Relaxed structures from a DFT study of a Ga vacancy near the interface of SiO2 on the polar faces of Al0.25Ga0.75N

They can include metastable forms and reference structures, such as a clean host or a free molecule. Learned potentials proposed many of the starting structures, and made any amorphous part.

A periodic cell (Al20Ga58H6N75O73Si33, charge -1, net moment 2 μB), relaxed in r2SCAN:
265
Lattice="11.4786 0 0 -0.4415 11.4701 0 0.8757 -0.6175 24.9292" pbc="T T T"
N 2.295 8.835 0.438
N 8.495 7.174 0.484
N 4.625 11.06 0.576
N 9.404 4.148 0.677
N 6.241 4.884 0.733
N 3.293 5.71 0.713
N 0.164 6.44 0.704
N 5.422 7.928 0.677
N 10.757 9.566 0.833
N 7.786 10.323 0.825
N 1.879 0.409 0.86
N 10.373 1.127 0.924
N 7.226 1.897 0.862
N 1.033 3.389 0.85
N 4.133 2.691 0.951
Ga 8.029 5.399 1.249
Ga 10.297 7.714 1.229
Ga 4.095 9.297 1.222
Ga 3.747 0.842 1.318
Ga 11.152 4.695 1.347
Ga 1.925 7.028 1.277
Ga 7.216 8.518 1.316
Al 1.054 10.061 1.292
Ga 6.794 0.077 1.361
Ga 9.011 2.385 1.415
Ga 2.787 3.97 1.434
Al 5.021 6.167 1.375
Al 9.482 10.848 1.443
Al 0.592 1.65 1.464
Ga 5.912 3.163 1.504
N 8.032 5.441 3.228
N 10.283 7.724 3.198
N 4.106 9.23 3.2
N 1.108 9.982 3.202
N 6.772 0.081 3.294
N 3.727 0.854 3.285
N 0.626 1.644 3.322
N 11.168 4.691 3.289
N 5.01 6.202 3.258
N 1.979 7.014 3.259
N 7.159 8.482 3.251
N 9.45 10.791 3.301
N 8.973 2.4 3.354
N 5.911 3.2 3.412
N 2.807 3.997 3.362
Ga 1.951 0.329 3.882
Ga 10.322 1.111 3.942
Ga 4.123 2.652 3.949
Ga 9.386 4.208 3.929
Al 6.316 4.976 3.921
Al 3.275 5.751 3.922
Ga 0.166 6.487 3.878
Ga 8.504 7.233 3.861
Al 5.424 7.98 3.903
Al 2.397 8.762 3.896
Ga 10.782 9.506 3.864
Ga 4.579 11.012 3.922
Ga 7.206 1.856 3.98
Ga 1.031 3.436 3.952
Ga 7.659 10.258 3.987
N 5.267 7.977 5.722
N 1.942 0.352 5.828
N 6.316 4.971 5.819
N 3.221 5.735 5.821
N 8.7 7.08 5.766
N 2.386 8.756 5.823
N 10.783 9.529 5.813
N 10.344 1.135 5.873
N 7.174 1.86 5.915
N 4.107 2.649 5.89
N 0.992 3.452 5.882
N 9.439 4.208 5.878
N 0.203 6.454 5.854
N 7.673 10.453 5.852
N 4.596 11.013 5.887
Ga 8.974 2.382 6.449
Al 1.948 6.99 6.417
Al 4.182 9.237 6.442
Ga 1.059 10.042 6.449
Ga 9.408 10.782 6.435
Al 6.783 0.066 6.472
Ga 3.709 0.836 6.475
Ga 0.623 1.634 6.471
Ga 5.888 3.195 6.488
Ga 2.778 3.962 6.455
Al 11.18 4.703 6.451
Ga 8.05 5.445 6.529
Ga 5.03 6.297 6.488
Ga 10.336 7.773 6.465
N 11.181 4.67 8.342
N 1.932 6.963 8.332
N 6.751 0.119 8.384
N 3.672 0.887 8.442
N 0.653 1.585 8.422
N 8.975 2.385 8.378
N 2.807 3.915 8.399
N 10.284 7.773 8.41
N 4.174 9.233 8.379
N 1.063 10.101 8.427
N 9.45 10.777 8.39
N 5.86 3.234 8.454
N 8.032 5.438 8.48
N 5.056 6.243 8.513
N 7.136 8.478 8.752
Al 4.115 2.676 8.942
Ga 0.124 6.463 8.937
Ga 2.378 8.768 8.907
Al 1.955 0.373 9.039
Ga 10.313 1.108 8.965
Ga 7.202 1.913 9.017
Ga 1.032 3.394 9.036
Ga 9.416 4.159 9.018
Ga 3.276 5.679 9.025
Ga 7.662 10.31 8.951
Ga 4.562 11.038 9.02
Al 6.311 4.956 9.14
Ga 8.543 7.215 9.107
Ga 10.775 9.543 9.065
Al 5.371 7.993 9.177
N 4.083 2.726 10.787
N 10.301 1.124 10.879
N 9.432 4.102 10.936
N 0.153 6.488 10.867
N 2.355 8.691 10.855
N 7.688 10.297 10.908
N 1.981 0.389 10.998
N 7.254 1.917 10.976
N 0.992 3.311 10.988
N 3.201 5.718 11.028
N 4.528 11.02 11.024
N 6.313 4.932 11.111
N 8.546 7.233 11.065
N 10.82 9.574 11.074
Al 1.876 6.954 11.169
N 5.321 8.073 11.182
Ga 6.788 0.114 11.515
Ga 3.793 0.993 11.482
Ga 11.198 4.674 11.518
Ga 9.429 10.832 11.503
Al 0.547 1.543 11.562
Al 9.018 2.367 11.558
Ga 5.82 3.08 11.581
Ga 1.166 10.05 11.551
Ga 2.745 3.891 11.66
Ga 8.159 5.4 11.671
Ga 10.337 7.74 11.746
Ga 7.214 8.541 11.669
Al 3.933 9.337 11.671
Ga 4.968 6.209 11.814
O 5.091 1.99 13.044
O 2.687 9.737 13.12
O 11.717 0.969 13.186
H 2.794 3.779 13.181
O 6.95 -0.068 13.289
O 9.305 2.133 13.255
O 11.389 5.133 13.263
H 10.557 7.856 13.26
O 8.691 5.249 13.393
O 7.537 8.914 13.445
O 4.985 6.024 13.646
O 9.094 11.037 13.757
Si 10.296 1.081 13.96
Si 7.513 10.406 14.033
Si 10.086 5.233 14.191
Si 5.223 2.276 14.648
O 3.284 7.698 14.654
Si 3.014 9.281 14.689
O 6.396 3.42 14.784
O 4.399 10.053 14.926
Si 4.145 6.354 14.978
O 3.749 2.716 15.158
O 10.164 4.005 15.236
O 10.103 6.55 15.178
O 2.997 5.231 15.267
O 10.627 1.458 15.499
O 5.634 1.023 15.573
O 6.934 10.469 15.559
O 1.164 3.228 15.689
Si 2.698 3.741 15.829
O 1.889 9.554 15.823
O 7.761 5.588 15.908
Si 5.393 10.92 15.859
Si 11.075 2.948 16.014
Si 7.134 4.072 16.079
O 5.054 6.579 16.346
Si 8.957 6.668 16.293
O 8.64 8.265 16.525
O 10.919 9.666 16.651
O 8.147 3.004 16.752
O 5.937 4.265 17.163
Si 0.969 9.399 17.164
O 2.983 3.769 17.401
Si 9.472 9.397 17.355
O 4.913 10.569 17.355
O 10.638 3.057 17.585
O 8.606 10.745 17.639
Si 5.595 5.763 17.675
O 9.478 6.182 17.751
O 1.068 7.937 17.908
Si 9.083 2.965 18.087
O 1.441 10.54 18.237
O 6.925 6.281 18.501
O 4.39 5.635 18.734
Si 3.131 4.608 18.751
Si 5.377 -0.45 18.908
O 8.898 1.588 18.89
Si 8.438 5.783 18.931
O 9.878 8.911 18.852
Si 8.475 0.041 18.974
O 1.827 5.542 18.957
O 4.481 0.896 19.097
O 8.592 4.169 19.072
O 6.9 -0.048 19.185
Si 1.383 7.066 19.27
Si 1.689 -0.37 19.764
O 3.388 3.437 19.822
O 4.451 9.734 19.788
O 2.103 1.179 19.967
O 2.611 7.815 20.001
Si 3.588 1.855 20.077
Si 9.961 9.839 20.191
O 11.189 10.879 20.172
O 8.91 6.504 20.291
O 11.58 6.879 20.265
O 8.658 10.774 20.278
Si 3.274 9.106 20.72
O 2.146 10.263 20.81
Si 10.198 7.121 21.065
O 10.073 8.716 21.324
O 4.36 1.885 21.488
O 5.783 -0.274 22.084
O 3.647 8.647 22.235
Si 5.257 1.148 22.591
O 10.111 6.452 22.565
O 6.155 8.629 23.144
O 5.35 4.166 23.23
O 1.555 7.311 23.231
O 11.484 4.278 23.276
O 2.759 4.702 23.327
O 6.462 1.924 23.353
O 10.216 1.913 23.361
O 8.785 4.089 23.365
O 7.408 6.251 23.388
O 8.21 -0.569 23.539
O 1.554 0.875 23.485
O 4.691 6.596 23.526
O 8.747 8.33 23.549
Ga 6.024 10.366 23.532
Si 2.7 8.377 23.552
O 10.343 10.351 23.591
O 4.13 0.663 23.727
Ga 7.024 3.706 23.729
Ga 1.198 5.569 23.687
Si 8.962 6.745 23.68
O 2.017 9.867 23.651
Si 10.215 3.455 23.791
Si 4.209 5.066 23.845
Si 6.156 7.232 23.835
Ga 11.288 0.59 23.883
Si 2.722 -0.055 24.033
Si 8.872 9.857 23.988
H 11.581 9.044 24.742
H 8.066 1.25 24.766
H 1.937 2.761 24.754
H 5.094 2.117 24.867

A periodic cell (Al20Ga58H6N75O73Si33, charge +4, net moment 1 μB), relaxed in r2SCAN:
265
Lattice="11.4786 0 0 -0.4415 11.4701 0 0.8757 -0.6175 24.9292" pbc="T T T"
N 2.305 8.831 0.431
N 8.497 7.132 0.493
N 4.577 11.058 0.537
N 5.398 7.924 0.645
N 9.401 4.167 0.704
N 3.285 5.728 0.708
N 0.156 6.449 0.703
N 1.871 0.43 0.845
N 1.043 3.415 0.831
N 6.245 4.906 0.754
N 10.786 9.516 0.829
N 10.393 1.191 0.927
N 7.227 1.948 0.856
N 4.133 2.708 0.938
N 7.763 10.296 0.974
Ga 6.729 0.141 1.19
Ga 1.916 7.037 1.238
Ga 10.285 7.686 1.227
Ga 7.191 8.422 1.209
Ga 4.079 9.298 1.162
Al 1.075 10.07 1.23
Ga 3.724 0.864 1.256
Ga 11.161 4.706 1.318
Ga 8.029 5.398 1.269
Al 5.004 6.17 1.341
Al 9.568 10.881 1.262
Al 0.615 1.686 1.432
Ga 9.018 2.413 1.397
Ga 2.788 3.99 1.401
Ga 5.897 3.195 1.491
N 10.261 7.732 3.246
N 7.145 8.477 3.23
N 4.107 9.246 3.183
N 1.12 9.999 3.175
N 9.508 10.821 3.235
N 6.762 0.126 3.261
N 3.735 0.871 3.263
N 0.644 1.667 3.308
N 11.175 4.703 3.283
N 8.045 5.5 3.304
N 5.008 6.228 3.253
N 1.976 7.026 3.254
Ga 7.691 10.301 3.263
N 8.979 2.432 3.357
N 5.916 3.231 3.418
N 2.816 4.011 3.351
Ga 1.959 0.343 3.831
Ga 0.177 6.488 3.846
Al 5.402 8 3.782
Al 2.393 8.772 3.848
Ga 10.816 9.512 3.796
Ga 10.341 1.152 3.858
Ga 7.216 1.899 3.924
Ga 4.124 2.668 3.915
Ga 1.043 3.457 3.922
Ga 9.404 4.24 3.92
Al 6.319 5.005 3.911
Al 3.269 5.759 3.883
Ga 8.499 7.287 3.907
Ga 4.569 11.027 3.853
N 5.203 7.976 5.688
N 1.929 0.354 5.801
N 10.321 1.139 5.82
N 6.343 5.017 5.829
N 3.255 5.759 5.807
N 0.208 6.455 5.843
N 2.426 8.748 5.803
N 10.839 9.507 5.774
N 7.202 1.873 5.882
N 4.127 2.662 5.875
N 1.005 3.467 5.867
N 9.444 4.257 5.885
N 4.58 11.017 5.859
N 8.479 7.382 6.018
Al 1.962 6.986 6.415
Ga 3.648 0.881 6.472
Ga 0.655 1.672 6.467
Ga 8.992 2.426 6.455
Ga 5.882 3.249 6.488
Ga 2.791 3.97 6.454
Al 11.199 4.709 6.463
Ga 5.018 6.244 6.531
Ga 10.45 7.763 6.501
Al 4.13 9.289 6.48
Ga 1.136 10.045 6.456
Ga 9.804 10.874 6.511
Al 6.479 0.36 6.578
Ga 8.071 5.446 6.58
N 7.878 8.488 6.648
N 7.687 8.475 7.899
N 11.211 4.665 8.346
N 1.976 6.959 8.316
N 6.761 0.097 8.358
N 3.695 0.879 8.425
N 0.674 1.577 8.407
N 8.999 2.371 8.366
N 5.883 3.228 8.441
N 2.829 3.907 8.391
N 10.383 7.767 8.418
N 4.197 9.225 8.393
N 1.089 10.105 8.423
N 9.504 10.786 8.352
N 8.056 5.395 8.502
N 5.086 6.245 8.53
Ga 7.719 10.337 8.896
Ga 10.347 1.133 9.009
Al 4.134 2.669 8.966
Ga 0.198 6.434 8.985
Ga 2.338 8.751 8.975
Al 1.981 0.378 9.088
Ga 7.239 1.946 9.056
Ga 1.052 3.385 9.065
Ga 9.465 4.133 9.052
Ga 3.25 5.645 9.076
Ga 8.668 7.123 9.09
Ga 10.828 9.532 9.145
Ga 4.538 11.035 9.094
Al 6.338 4.935 9.195
Al 5.064 7.899 9.354
N 4.104 2.724 10.789
N 7.693 10.237 10.793
N 10.306 1.093 10.887
N 9.453 4.081 10.948
N 0.17 6.484 10.892
N 2.368 8.673 10.901
N 2.017 0.392 11.019
N 7.267 1.898 10.976
N 1 3.296 10.999
N 3.207 5.716 11.045
N 8.534 7.234 10.984
N 4.529 11.017 11.038
N 6.328 4.913 11.132
N 10.841 9.576 11.104
N 5.312 8.064 11.199
Al 1.877 6.942 11.317
Ga 6.809 0.081 11.485
Ga 3.827 1.022 11.6
Al 0.563 1.523 11.592
Al 9.035 2.349 11.586
Ga 5.828 3.059 11.63
Ga 11.212 4.658 11.574
Ga 9.428 10.812 11.592
Ga 2.756 3.868 11.688
Ga 8.178 5.388 11.682
Ga 7.224 8.518 11.65
Ga 1.19 10.073 11.669
Ga 10.333 7.728 11.768
Al 3.917 9.365 11.763
Ga 4.975 6.155 11.887
O 5.054 1.941 13.039
O 2.629 9.808 13.132
O 6.971 -0.122 13.235
O 11.721 0.891 13.181
H 2.826 3.765 13.201
O 9.325 2.094 13.259
O 11.458 5.185 13.28
H 10.466 7.851 13.284
O 8.775 5.325 13.357
O 7.564 8.883 13.393
O 5.002 6.009 13.678
O 9.098 10.998 13.682
Si 10.314 1.051 13.984
Si 7.508 10.362 14.028
Si 10.143 5.258 14.219
O 3.252 7.701 14.509
Si 5.207 2.274 14.669
O 6.396 3.407 14.726
Si 2.989 9.282 14.713
O 4.402 10.027 14.874
Si 4.104 6.37 14.984
O 3.74 2.734 15.151
O 10.171 3.964 15.167
O 2.964 5.238 15.232
O 10.147 6.552 15.211
O 5.634 0.996 15.535
O 10.633 1.431 15.508
O 6.917 10.437 15.53
O 1.155 3.214 15.669
Si 2.677 3.754 15.838
O 7.769 5.613 15.845
O 1.904 9.541 15.861
Si 5.373 10.896 15.852
Si 11.069 2.942 16.017
Si 7.116 4.108 16.034
O 4.986 6.653 16.34
Si 8.958 6.681 16.295
O 8.652 8.281 16.504
O 8.117 3.046 16.725
O 10.925 9.67 16.655
O 5.881 4.326 17.063
Si 0.96 9.404 17.204
O 4.862 10.562 17.331
O 2.949 3.806 17.401
Si 9.475 9.405 17.359
O 10.604 3.086 17.565
O 8.602 10.752 17.62
Si 5.555 5.802 17.653
O 9.451 6.19 17.754
O 1.074 7.94 17.927
Si 9.045 2.992 18.07
O 1.417 10.544 18.28
O 6.897 6.298 18.465
O 4.365 5.657 18.722
Si 3.108 4.63 18.763
Si 5.353 -0.44 18.887
Si 8.456 0.059 18.942
O 8.865 1.607 18.855
Si 8.399 5.794 18.924
O 9.877 8.931 18.865
O 1.802 5.552 19.009
O 6.88 -0.05 19.134
O 4.461 0.903 19.102
O 8.548 4.182 19.068
Si 1.369 7.081 19.295
Si 1.67 -0.353 19.802
O 3.383 3.452 19.82
O 4.441 9.746 19.782
O 2.083 1.197 19.998
Si 3.569 1.873 20.07
O 2.59 7.827 20.052
Si 9.926 9.865 20.2
O 8.869 6.515 20.294
O 11.553 6.944 20.284
O 8.635 10.816 20.266
O 11.182 10.871 20.253
Si 3.264 9.134 20.71
O 2.15 10.297 20.853
Si 10.153 7.16 21.04
O 9.965 8.747 21.362
O 4.344 1.918 21.496
O 5.834 -0.214 22.03
O 3.664 8.711 22.252
Si 5.263 1.184 22.564
O 10.112 6.47 22.555
O 6.192 8.619 23.1
O 5.347 4.184 23.245
O 1.553 7.317 23.234
O 11.493 4.256 23.305
O 2.737 4.686 23.348
O 6.458 1.947 23.38
O 10.134 1.92 23.41
O 8.795 4.177 23.418
O 7.383 6.231 23.371
Ga 5.969 10.344 23.44
O 1.541 0.875 23.462
O 4.656 6.612 23.506
Si 2.701 8.383 23.521
Ga 1.184 5.58 23.641
O 4.147 0.627 23.71
Ga 7.025 3.733 23.696
Si 8.954 6.666 23.656
O 8.726 8.28 23.688
O 1.977 9.85 23.706
O 7.717 10.869 23.72
Si 10.205 3.474 23.804
Si 4.189 5.076 23.822
Si 6.134 7.22 23.777
Ga 11.281 0.635 23.853
O 10.32 10.349 23.853
Si 2.717 -0.054 23.995
Si 8.834 9.809 24.072
H 1.95 2.803 24.733
H 11.651 8.925 24.732
H 8.073 1.355 24.758
H 5.12 2.145 24.853

A periodic cell (Al20Ga58H6N75O73Si33, charge +2, net moment 1 μB), relaxed in r2SCAN:
265
Lattice="11.4786 0 0 -0.4415 11.4701 0 0.8757 -0.6175 24.9292" pbc="T T T"
N 2.277 8.843 0.432
N 8.474 7.15 0.493
N 4.565 11.066 0.543
N 5.381 7.932 0.647
N 9.375 4.175 0.713
N 3.261 5.734 0.712
N 0.128 6.46 0.718
N 1.848 0.431 0.848
N 1.012 3.416 0.841
N 6.225 4.912 0.753
N 10.752 9.534 0.846
N 10.362 1.176 0.934
N 7.207 1.947 0.861
N 4.109 2.712 0.937
N 7.753 10.306 0.943
Ga 6.721 0.137 1.221
Ga 7.17 8.437 1.241
Ga 4.06 9.302 1.188
Ga 3.706 0.866 1.275
Ga 11.135 4.714 1.344
Ga 8.006 5.416 1.291
Ga 1.892 7.045 1.262
Ga 10.253 7.698 1.263
Al 1.047 10.073 1.258
Al 9.529 10.879 1.333
Al 0.586 1.683 1.448
Ga 8.996 2.417 1.415
Ga 2.763 3.993 1.413
Al 4.983 6.178 1.361
Ga 5.876 3.198 1.497
N 4.984 6.219 3.25
N 7.114 8.477 3.228
N 4.081 9.251 3.177
N 1.088 9.998 3.186
N 6.742 0.126 3.265
N 3.709 0.872 3.263
N 0.612 1.662 3.318
N 2.788 4.007 3.349
N 11.15 4.707 3.296
N 8.021 5.513 3.313
N 1.946 7.028 3.257
N 10.217 7.734 3.273
Ga 7.651 10.287 3.347
N 9.465 10.817 3.273
N 8.959 2.436 3.367
N 5.895 3.225 3.413
Ga 10.79 9.508 3.839
Ga 1.935 0.341 3.853
Ga 10.313 1.152 3.898
Ga 7.195 1.901 3.942
Ga 4.1 2.67 3.927
Ga 1.018 3.456 3.941
Ga 9.376 4.251 3.946
Al 6.293 5.005 3.922
Al 3.247 5.76 3.903
Ga 0.147 6.495 3.882
Al 5.366 7.993 3.883
Al 2.374 8.771 3.873
Ga 4.543 11.023 3.868
Ga 8.445 7.304 3.986
N 5.256 7.992 5.693
N 1.909 0.35 5.809
N 10.289 1.117 5.848
N 6.324 4.992 5.818
N 3.205 5.733 5.8
N 2.382 8.757 5.802
N 10.806 9.507 5.797
N 4.566 11.022 5.847
N 7.191 1.854 5.888
N 4.106 2.654 5.875
N 0.972 3.454 5.877
N 9.417 4.268 5.899
N 0.169 6.466 5.86
N 8.428 7.416 6.117
Al 1.943 6.988 6.411
Al 4.167 9.227 6.415
Ga 3.643 0.866 6.47
Ga 0.632 1.657 6.481
Ga 8.973 2.432 6.471
Ga 5.866 3.245 6.487
Ga 2.771 3.972 6.459
Al 11.178 4.715 6.474
Ga 5.007 6.305 6.457
Ga 10.363 7.765 6.526
Ga 1.114 10.033 6.47
Ga 9.734 10.836 6.544
Al 6.487 0.322 6.581
Ga 8.027 5.489 6.59
N 7.748 8.538 6.763
N 7.381 8.41 8.178
N 1.98 6.956 8.311
N 4.233 9.227 8.339
N 6.798 0.081 8.361
N 3.704 0.876 8.421
N 0.68 1.571 8.418
N 9.01 2.372 8.378
N 5.896 3.208 8.436
N 2.84 3.91 8.392
N 11.218 4.664 8.354
N 10.375 7.768 8.448
N 1.115 10.092 8.432
N 9.51 10.771 8.393
N 8.072 5.407 8.515
N 5.108 6.222 8.468
Ga 2.433 8.741 8.929
Ga 7.729 10.254 8.931
Ga 10.351 1.123 9.015
Ga 7.25 1.922 9.05
Al 4.142 2.667 8.951
Ga 3.316 5.681 9.027
Ga 0.202 6.445 8.976
Al 5.479 7.975 9.028
Ga 4.564 11.015 9.048
Al 1.994 0.366 9.079
Ga 1.069 3.39 9.059
Ga 9.466 4.146 9.05
Ga 8.641 7.171 9.118
Ga 10.86 9.518 9.148
Al 6.346 4.934 9.154
N 4.128 2.713 10.779
N 7.739 10.254 10.841
N 10.337 1.1 10.899
N 0.21 6.477 10.894
N 2.412 8.673 10.86
N 2.04 0.385 11.017
N 7.293 1.897 10.977
N 1.032 3.295 10.997
N 9.479 4.082 10.951
N 3.251 5.711 11.008
N 8.589 7.226 11.032
N 5.421 8.069 11.041
N 4.57 11.017 11.007
N 6.356 4.908 11.101
N 10.884 9.572 11.116
Al 1.93 6.942 11.235
Ga 6.842 0.081 11.488
Ga 3.853 1.003 11.56
Al 0.595 1.526 11.59
Al 9.058 2.353 11.585
Ga 5.851 3.065 11.601
Ga 11.243 4.658 11.556
Al 4.006 9.318 11.628
Ga 1.249 10.049 11.642
Ga 9.469 10.811 11.576
Ga 2.795 3.883 11.66
Ga 8.198 5.387 11.673
Ga 7.264 8.516 11.655
Ga 5.023 6.209 11.774
Ga 10.382 7.722 11.774
O 5.083 1.944 13.033
O 2.685 9.777 13.098
O 6.984 -0.103 13.25
O 11.746 0.923 13.193
H 2.857 3.772 13.175
O 9.336 2.102 13.267
O 11.433 5.145 13.282
H 10.548 7.844 13.289
O 8.738 5.267 13.377
O 7.568 8.89 13.415
O 5.022 6.089 13.596
O 9.12 11.007 13.707
Si 10.33 1.059 13.979
Si 7.527 10.375 14.027
Si 10.12 5.234 14.208
O 3.258 7.697 14.566
Si 5.221 2.261 14.653
O 6.395 3.409 14.745
Si 3.009 9.283 14.681
Si 4.151 6.373 14.931
O 4.413 10.03 14.894
O 3.747 2.7 15.149
O 10.168 3.974 15.206
O 3.029 5.218 15.184
O 10.131 6.543 15.19
O 5.651 0.999 15.547
O 10.652 1.436 15.51
O 6.939 10.445 15.538
O 1.169 3.231 15.661
Si 2.702 3.752 15.804
O 1.903 9.555 15.823
O 7.772 5.595 15.872
Si 5.394 10.897 15.851
Si 11.087 2.943 16.016
Si 7.129 4.085 16.049
O 5.043 6.614 16.3
Si 8.964 6.671 16.289
O 8.656 8.271 16.509
O 10.93 9.669 16.649
O 8.135 3.02 16.732
O 5.912 4.296 17.103
Si 0.976 9.406 17.171
O 4.901 10.559 17.341
O 2.966 3.825 17.372
Si 9.481 9.399 17.353
O 10.63 3.071 17.574
Si 5.583 5.792 17.635
O 8.611 10.746 17.628
O 9.472 6.187 17.749
O 1.083 7.947 17.912
Si 9.07 2.979 18.071
O 1.439 10.548 18.247
O 6.916 6.295 18.464
Si 3.128 4.64 18.735
O 4.379 5.675 18.697
Si 5.374 -0.446 18.894
O 8.887 1.6 18.868
Si 8.419 5.79 18.918
O 9.884 8.921 18.857
Si 8.473 0.052 18.953
O 1.821 5.558 18.992
O 4.48 0.898 19.096
O 8.572 4.177 19.061
O 6.898 -0.05 19.162
Si 1.376 7.084 19.281
Si 1.686 -0.348 19.767
O 3.41 3.455 19.787
O 4.454 9.742 19.788
O 2.094 1.206 19.958
O 2.59 7.837 20.04
Si 3.583 1.875 20.053
Si 9.949 9.856 20.19
O 11.196 10.875 20.208
O 8.884 6.512 20.287
O 11.562 6.923 20.272
O 8.656 10.803 20.271
Si 3.267 9.136 20.714
O 2.159 10.309 20.827
Si 10.168 7.149 21.044
O 10.008 8.739 21.347
O 4.338 1.917 21.485
O 5.803 -0.223 22.049
O 3.64 8.706 22.254
Si 5.243 1.183 22.572
O 10.099 6.47 22.558
O 6.168 8.627 23.103
O 1.53 7.326 23.235
O 5.322 4.184 23.251
O 11.469 4.27 23.314
O 2.717 4.706 23.347
O 10.133 1.928 23.416
O 6.44 1.951 23.372
O 8.771 4.16 23.406
O 7.374 6.245 23.373
O 1.519 0.889 23.474
O 4.647 6.614 23.507
Si 2.675 8.394 23.534
Ga 5.961 10.352 23.469
O 8.721 8.302 23.648
O 8.152 -0.588 23.69
O 4.116 0.647 23.707
Ga 7.003 3.738 23.715
Ga 1.162 5.591 23.672
Si 8.941 6.696 23.663
O 1.958 9.867 23.683
Si 10.184 3.48 23.817
Si 4.17 5.084 23.836
Si 6.122 7.23 23.791
O 10.308 10.355 23.765
Ga 11.259 0.628 23.87
Si 2.693 -0.045 24.006
Si 8.831 9.828 24.058
H 1.912 2.801 24.744
H 11.601 8.952 24.75
H 8.059 1.344 24.763
H 5.089 2.146 24.853
